1. Ge on In's site beside a vacancy of Se in free-standing monolayer InSe: rev-vdW-DF2 thermodynamically stable charge state with the Fermi level at mid-gap 0.00 e
2. Mo_S in freestanding 1L MoS$_{2}$ (2H phase, biaxial strain ε = −2%): rev-vdW-DF2 thermodynamically stable charge state with the Fermi level at mid-gap 0.00 e
3. Cr on Mo's site in free-standing monolayer 2H-MoTe2: r²SCAN+rVV10 thermodynamically stable charge state with the Fermi level at mid-gap 0.00 e
4. Sn adatom on a freestanding GaS monolayer: dielectric-dependent range-separated hybrid r²SCAN thermodynamically stable charge state with the Fermi level at mid-gap 1 e, most positive stable charge state 2 e, most negative thermodynamically stable charge -1 e
5. Re substitutional at the Hf site of freestanding single-layer 1T-HfS$_{2}$: HSE06 (remark: a charge is only barely stable) thermodynamically stable charge state with the Fermi level at mid-gap 0.00 e, most positive stable charge state 1 e, most negative thermodynamically stable charge -1 e
6. Ti on Se's site in free-standing monolayer 2H-WSe2: HSE06 (remark: a charge is only barely stable) thermodynamically stable charge state with the Fermi level at mid-gap 0.00 e, most positive stable charge state 1 e, most negative thermodynamically stable charge -1 e
7. tellurium interstitial embedded in the layer of an unsupported 2H-WTe$_{2}$ monolayer: r²SCAN+rVV10 thermodynamically stable charge state with the Fermi level at mid-gap 0.00 e
8. Se-site Mo in free-standing 2H-MoSe$_{2}$ single layer: rev-vdW-DF2 thermodynamically stable charge state with the Fermi level at mid-gap 0.00 e
9. NH on Se's site in free-standing monolayer 1T-PtSe2: r²SCAN+rVV10 thermodynamically stable charge state with the Fermi level at mid-gap 0.00 e
10. adatom of Se on the Se face on free-standing monolayer MoSSe (Janus 2H): dielectric-dependent range-separated hybrid r²SCAN (remark: a charge is only barely stable) thermodynamically stable charge state with the Fermi level at mid-gap 0.00 e, most positive stable charge state 0.00 e, most negative thermodynamically stable charge -1 e
11. Cl on Se's site in free-standing monolayer SnSe (puckered): r²SCAN+rVV10 thermodynamically stable charge state with the Fermi level at mid-gap 1 e
12. an adatom of Pt on free-standing monolayer h-BN: r²SCAN+rVV10 thermodynamically stable charge state with the Fermi level at mid-gap 0.00 e